{"formula": "BeTe", "sg": "F-43m, No. 216", "xc": "HSE06 hybrid DFT", "v_L (polycrystal) [km/s]": 4.844, "polycrystalline transverse sound velocity [km/s]": 2.937, "elastic Debye temperature θ_D [K]": 343.3}
{"formula": "CoPt3Ni3", "sg": "Imm2", "xc": "DFT (PBEsol)", "v_L (polycrystal) [km/s]": 5.000, "polycrystalline transverse sound velocity [km/s]": 2.571, "elastic Debye temperature θ_D [K]": 368.4}
{"formula": "Al2In8AsPSb8", "sg": "C222, No. 21", "xc": "PET-OMat-S (machine-learned potential)", "v_L (polycrystal) [km/s]": 3.700, "polycrystalline transverse sound velocity [km/s]": 2.033, "elastic Debye temperature θ_D [K]": 209.5}
{"formula": "AlGa3InP5", "sg": "Imm2, No. 44", "xc": "r2SCAN meta-GGA", "v_L (polycrystal) [km/s]": 6.188, "polycrystalline transverse sound velocity [km/s]": 3.571, "elastic Debye temperature θ_D [K]": 425.5}